Computed values

* SiH2(NHtBu)2 adsorbed on amorphous HfO2 with 6.7 OH per nm², adsorbed as the whole molecule, 0.42 per square nanometre: HSE06-D3//r²SCAN+rVV10 (remark: not checked against measurements; one small patch, and a learned potential made the glass) E_ads (negative for stable adsorption) -1.57 eV
* MoCl5 adsorption complex on clean Mo(110), adsorbed as the whole molecule, 0.89 per square nanometre: vdW-DF2 (remark: the same calculation in r2SCAN+rVV10 missed its lab check; at best metastable, as a reacted form is lower in r2SCAN+rVV10) E_ads (negative for stable adsorption) -4.82 eV
* octafluorocyclobutane adsorbed on amorphous SiO2 with 4.1 OH per nm², adsorbed as the whole molecule, 0.69 per square nanometre: rev-vdW-DF2//r²SCAN+rVV10 (remark: the same calculation in r2SCAN+rVV10 missed its lab check; one small patch, and a learned potential made the glass; the surface is metastable, as it has a lower form) E_ads (negative for stable adsorption) -0.47 eV
* AsH3 on bare alpha-Al2O3(0001), adsorbed as the whole molecule, 0.73 per square nanometre: ωB97M-V//r²SCAN+rVV10 (remark: not checked against measurements) E_ads (negative for stable adsorption) -0.76 eV
* NO on CH3-terminated Si(111), all top-layer Si dangling bonds capped by CH3, adsorbed as the whole molecule, 0.87 per square nanometre: r²SCAN+rVV10 (remark: not checked against measurements; the gap nearly closes, so it's sensitive to the cell and method; at best metastable, as a reacted form is lower in r2SCAN+rVV10) E_ads (negative for stable adsorption) -0.11 eV
* HfCl4 adsorption complex on clean Ta(110), adsorbed as the whole molecule, 0.81 per square nanometre: r²SCAN+rVV10 (remark: this method missed its lab check; partly dissociated, with a bond stretched by over 18%) E_ads (negative for stable adsorption) -3.45 eV
* Mo(NtBu)2(NMe2)2 adsorbed on TiN(111), with a full layer of O in the places of the next N, adsorbed as the whole molecule, 0.68 per square nanometre: r²SCAN+rVV10 (remark: not checked against measurements; an idealized termination; a bond of the surface opens) E_ads (negative for stable adsorption) -1.98 eV
* H2S adsorbed on zinc-blende ZnS(110), with one H2S for each top Zn, a third of them split into SH and H, adsorbed as the whole molecule, 0.82 per square nanometre: HSE06-D3//r²SCAN+rVV10 (remark: not checked against measurements) E_ads (negative for stable adsorption) -0.35 eV
* RuO3 adsorbed on C-precovered Ru(0001) with 3.9 C atoms per nm², lateral cell area: 1.02 nm²: r²SCAN+rVV10//rev-vdW-DF2 (remark: the same calculation in rev-vdW-DF2 missed its lab check on clean surfaces; the layer rearranges into a higher form than its reference, and a lower one may exist; an adsorbed state may be short-lived; the search may have missed a lower arrangement of the layer) adsorption energy (negative values indicate binding) -4.46 eV, change in adsorbate binding energy from the clean surface (positive = weakened, negative = strengthened) 1.14 eV
* EtOH adsorbed on hydroxylated monoclinic ZrO2(-111), with 4.5 bridging OH per nm², adsorbed as the whole molecule, 0.75 per square nanometre: RPBE-D3//r²SCAN+rVV10 (remark: not checked against measurements; a bond of the surface opens) E_ads (negative for stable adsorption) -1.15 eV
* CH2NH on Rh(111): r²SCAN+rVV10//rev-vdW-DF2 (remark: the same calculation in rev-vdW-DF2 missed its lab check; the slab's lower magnetic state isn't used) adsorption energy (negative values indicate binding) -1.96 eV, formation energy referenced to gas-phase CH4, NH3 and H2 0.73 eV
* tricarbonyl(2,3-dimethylbutadiene)ruthenium adsorbed on bare β-Mo2N(001), coverage 0.69 per nm², intact: r²SCAN+rVV10 (remark: this method missed its lab check; partly dissociated, with a bond stretched by over 18%; the surface is metastable, as it has a lower form) E_ads (negative for stable adsorption) -3.98 eV
* hexafluoroacetylacetone (enol) adsorbed on bare Ge(100), with buckled dimers (p(2×2)), coverage 0.78 per nm², intact: rev-vdW-DF2//r²SCAN+rVV10 (remark: the same calculation in r2SCAN+rVV10 missed its lab check) E_ads (negative for stable adsorption) -1.43 eV
* tricarbonyl(2,3-dimethylbutadiene)ruthenium adsorbed on β-Si3N4(0001) with 6.0 F and 6.0 NH per nm², adsorbed as the whole molecule, 0.67 per square nanometre: r²SCAN+rVV10 (remark: not checked against measurements) E_ads (negative for stable adsorption) -0.64 eV
* GaMe3 adsorbed on hydroxylated anatase TiO2(001), with 4.7 terminal OH per nm², coverage 0.78 per nm², intact: RPBE-D3//r²SCAN+rVV10 (remark: not checked against measurements; the real surface's reconstruction is left out) E_ads (negative for stable adsorption) -0.77 eV
* CHCOH adsorbed on Ir(211): optB88-vdW//rev-vdW-DF2 (remark: the same calculation in rev-vdW-DF2 missed its lab check) adsorption energy (negative values indicate binding) -3.90 eV, formation energy referenced to gas-phase CH4, H2O and H2 1.53 eV
* SiH4 adsorption complex on clean Al(111), adsorbed as the whole molecule, 0.91 per square nanometre: RPA@PBEsol//r²SCAN+rVV10 (remark: not checked against measurements) E_ads (negative for stable adsorption) -0.11 eV
* SiH4 adsorbed on a free sheet of graphene, coverage 0.77 per nm², intact: r²SCAN+rVV10 (remark: not checked against measurements) E_ads (negative for stable adsorption) -0.21 eV
* AlF3 adsorbed on bare Cu(111), coverage 1.14 per nm², intact: rev-vdW-DF2 (remark: the same calculation in r2SCAN+rVV10 missed its lab check; counts from the monomer, though the vapour can be largely dimers) E_ads (negative for stable adsorption) -0.88 eV